Simulation summary

P substituting for O in Na3WO4Cl (space group P4/nmm) (1 in 16) was studied in CAM-B3LYP, where its calculated HOMO-LUMO gap equals 4.576 eV, its total spin moment per cell equals 1 Bohr magnetons and its largest on-site spin moment equals 0.441 Bohr magnetons.
Within PBEsol, a neutral In-on-Ga antisite (next to 1 As and 3 P) in In4Ga2P3As3 (space group Pm) (24-atom cell) is found to have a calculated HOMO-LUMO gap of 0.148 eV.
Fe substituting for Ga in In5Ga3As8 (space group P3m1) (1 in 6) was studied in HSE06 (remark: doubtful: the moment doesn't fit the electron count, so bands are partly filled on this k-mesh), where its calculated HOMO-LUMO gap equals 0.000 eV, its total spin moment per cell equals 4.5 Bohr magnetons and its largest on-site spin moment equals 3.741 Bohr magnetons.
Within DD-RSH-CAM, a potassium-on-molybdenum substitution (KMo) in scheelite-type CaMoO4 (1/8 substitution) is found to have a calculated HOMO-LUMO gap of 0.000 eV, a total spin moment per cell of 3 Bohr magnetons and a largest on-site spin moment of 0.586 Bohr magnetons.
A neutral vacancy on the silicon sublattice (VSi) (next to 4 Ge) in Si6CGe5 (space group C222, No. 21) (supercell size: 24 atoms) was studied in HSE06, where its calculated HOMO-LUMO gap equals 0.000 eV.
Ga substituting for Ge in SnGe2SiO8 (space group P2/m) (1 in 8) was studied in HSE06, where its calculated HOMO-LUMO gap equals 0.000 eV.
Within AM05, a germanium-on-arsenic substitution (GeAs) in Ba2CdAsBi (space group Cmc21, No. 36) (1/6 substitution) (remark: doubtful: the moment doesn't fit the electron count, so bands are partly filled on this k-mesh) is found to have a calculated HOMO-LUMO gap of 0.000 eV.
An indium-on-mercury substitution (InHg) (site 4 of 4) in ordered HgS0.25Te0.75 (space group R3m, No. 160) (1/16 substitution) was studied in HSE06, where its calculated HOMO-LUMO gap equals 0.000 eV.
Within r2SCAN, an arsenic-on-tellurium substitution (AsTe) in zinc-blende HgTe (doped with 3.7% arsenic) is found to have a calculated HOMO-LUMO gap of 0.000 eV.
Within HISS, a vanadium-on-sulfur substitution in tavorite-type LiFeSO4F (1/4 substitution) is found to have a calculated HOMO-LUMO gap of 1.096 eV, a total spin moment per cell of 1 Bohr magnetons and a largest on-site spin moment of 4.266 Bohr magnetons.
Within vdW-DF, In3PSb2 (space group P3m1) is found to have a calculated HOMO-LUMO gap of 0.000 eV.
Within HISS+SOC, Nb3Se5 (space group P1, No. 1) is found to have a calculated HOMO-LUMO gap of 0.000 eV.
A neutral vacancy on the aluminum sublattice (VAl) (site 1 of 2) in Ga2Al4P3Sb3 (space group P-4m2, No. 115) (supercell size: 24 atoms) was studied in PBEsol0 (remark: doubtful: the moment doesn't fit the electron count, so bands are partly filled on this k-mesh), where its calculated HOMO-LUMO gap equals 0.000 eV, its total spin moment per cell equals 1.25 Bohr magnetons and its largest on-site spin moment equals 0.162 Bohr magnetons.
Within HSE06, a rhenium-on-silicon substitution (ReSi) in eulytite (Bi4Si3O12) (1/6 substitution) is found to have a calculated HOMO-LUMO gap of 2.079 eV, a total spin moment per cell of 1 Bohr magnetons and a largest on-site spin moment of 0.811 Bohr magnetons.
Within r2SCAN, a tin-on-germanium substitution (SnGe) in Ag2HgGeSSe3 (space group Cm, No. 8) (1/4 substitution) is found to have a calculated HOMO-LUMO gap of 0.169 eV.
Within HSE06, Ge8SnSe7 (space group P1, No. 1) (two widely spaced dopants) is found to have a calculated HOMO-LUMO gap of 0.000 eV.
Within optB86b-vdW, neutral fluorine in an interstitial position (F_i) in zinc-blende ZnPo (supercell size: 32 atoms) is found to have a calculated HOMO-LUMO gap of 0.000 eV.
Within HSE06, a lead-on-gallium substitution (PbGa) (site 2 of 4) in Ga3PSb2 (space group Pmm2, No. 25) (1/12 substitution) is found to have a calculated HOMO-LUMO gap of 0.000 eV.
ordered Ga0.375Al0.625As0.375Sb0.625 (space group Cm, No. 8) was studied in LDA, where its calculated HOMO-LUMO gap equals 0.000 eV.
Within SCAN0, CuSiO3 (space group Pmma, No. 51) (remark: not the ground state) is found to have a calculated HOMO-LUMO gap of 5.671 eV and a largest on-site spin moment of 0.795 Bohr magnetons.
Within HSE06, an iron-on-platinum substitution (FePt) in ZrPtS3Te (space group P3m1, No. 156) (1/4 substitution) is found to have a calculated HOMO-LUMO gap of 0.000 eV, a total spin moment per cell of 4 Bohr magnetons and a largest on-site spin moment of 3.677 Bohr magnetons.
Within r2SCAN, In2Ga5As6Sb (space group Imm2, No. 44) is found to have a calculated HOMO-LUMO gap of 0.117 eV.
Within optB88-vdW, α2-Ti3Al is found to have a calculated HOMO-LUMO gap of 0.000 eV.
Within HSE06, a neutral vacancy on the nitrogen sublattice (VN) (site 1 of 6) in Mg3Y2Si3N8 (space group Pm, No. 6) (supercell size: 32 atoms) is found to have a calculated HOMO-LUMO gap of 0.838 eV, a total spin moment per cell of 1 Bohr magnetons and a largest on-site spin moment of 0.053 Bohr magnetons.